initially bare 4H-SiC(11-20), after adsorbing 7.5 HCl per nm² (1.07 nm² cell) was studied in r²SCAN+rVV10 (remark: from a provisional projection), where its average ICOHP of the H-C bonds for added H coordinated to 1 C equals -8.05 eV and its mean hydrogen–carbon bond order (ICOBI) for added hydrogen bound to 1 C equals 0.86.